Simulation summary

## hydrolytic cleavage of the silicon–nitrogen bond of the SiCN model compound Si(OH)$_3$-N(CH$_3$)$_2$ facilitated by aqueous H$_3$PO$_4$, 3 additional explicit water molecules, 1 M etchant, associative mechanism
ωB97M-V/SMD//B3LYP-D4 results
remark: this method missed its lab check; ωB97M-V's Si-N barriers are far below those from measured etch rates
gas-phase electronic energy component of the Gibbs free energy of activation at 25 °C: 81.8 kJ/mol
continuum solvation contribution to ΔG‡ at 25 °C: -61.9 kJ/mol
ZPE contribution to ΔG‡ at 25 °C: -2.8 kJ/mol
−TΔS contribution to ΔG‡ at 25 °C: 1.9 kJ/mol